DFT results

| Compound | Functional | Te-N bond length to the leaving ligand in the reactant [Å] | Total Wiberg-Mayer bond index to the leaving ligand | Compliance-based force constant of the bond that breaks [N/m] | sum of Bader atomic charges over the leaving ligand in the reactant [e] | Electronic dissociation energy to unrelaxed fragments [kJ/mol] |
|---|---|---|---|---|---|---|
| gas-phase reaction Te(NCO)2 → Te(NCO) + NCO | PBE0-D3(BJ) | 2.009 | 0.80 | 224 | -0.55 | 275 |